Calculated properties

compound	system	functional	remark	height above the adsorbate-free surface's top heavy atom [Å]
fluorinated monoclinic HfO2(001), with 7.6 bridging F per nm²	Hf atom (bonded to 3 N and 5 C, and to O and F of the surface) of intact adsorbed HfCp(NMe2)3, coverage 0.95 per nm²	r2SCAN+rVV10	one of several forms of this termination; the surface is metastable, as it has a lower form	1.8
Si(100)-(2×1):F with F–Si–Si–F dimers	F atom (in C5H2F6O2; bonded to C; F-C 1.34 Å; one of 3 alike) of reacted hexafluoroacetylacetone (enol) (inserted into a surface Si-Si bond), areal coverage of 0.85 per square nanometer	r2SCAN+rVV10	other products may be lower	2.3
pristine (-111) facet of m-ZrO2	Cl atom (bonded to Mo, and to Zr of the surface; Cl-Mo 2.70 Å, Cl-surface Zr 2.56 Å) of intact adsorbed MoOCl4, areal coverage of 0.75 per square nanometer	r2SCAN+rVV10	partly dissociated, with a bond stretched by over 18%	1.7
bare AlN(10-10)	Cl atom (in Cl3Ti; bonded to Ti, and to Al of the surface; Cl-Ti 2.55 Å, Cl-surface Al 2.26 Å) of the adsorbed product of the step TiCl4 → TiCl3* + Cl*, coverage 1.08 per nm²	r2SCAN+rVV10	the product may have lower forms	2.1